Calculations on a surface Zr atom (bonded to 6 O, and to Cl of the adsorbate; 1.5 Å below the adsorbate-free surface's top heavy atom; one of 2 alike) beside reacted PCl3 (split into ClP (on O) and 2 × Cl (on Zr)) on hydroxylated monoclinic ZrO2 (-111) facet with 4.5 μ-OH groups per nm² (0.75 nm⁻² coverage) with r2SCAN ΔSCF on r2SCAN+rVV10 geometries (remark: its lab check passed, but had no case like this; other products may be lower; less sure for a transition metal in a compound) yield a Zr 3d5/2 core-level shift with respect to the substrate line of 0.16 eV, an initial-state contribution to the Zr 3d5/2 core-level shift relative to the substrate peak of 0.13 eV and a Zr 3d5/2 core-level shift from the substrate line (final-state part only) of 0.03 eV.